Computed values

When Ga2InAsSb2 in P3m1 is calculated with MS0, the calculated band gap is 0.00 eV.